Computed values

Compound & Symmetry & System & Functional & Calculated band gap [eV] \\
\hline
orthorhombic Ta$_{4}$CoCuAl$_{4}$ & Amm2 & - & HSE12 & 0.00 \\
tetragonal Ti$_{2}$VIr$_{2}$CuGa$_{2}$ & P-4m2 & - & HISS & 0.00 \\
rhombohedral ordered Sn$_{0.4}$Si$_{0.2}$Ge$_{0.4}$ & R3m & at 6 GPa & LDA & 0.00 \\
monoclinic Cd$_{3}$Hg$_{3}$Se$_{2}$Te$_{4}$ & Cm & under uniaxial strain of +2.4% in the [010] direction, other dimensions fixed & CAM-B3LYP & 2.87 \\